Simulation summary

| Compound | Space group | Functional | Calculated least direct gap [eV] | Calculated band gap with spin-orbit coupling [eV] | Density [g/cm³] | Energy above competing phases [meV/atom] |
|---|---|---|---|---|---|---|
| GaTiSbO6 | P-421m | r2SCANh | 3.87 | 3.87 | 5.83 | 26 |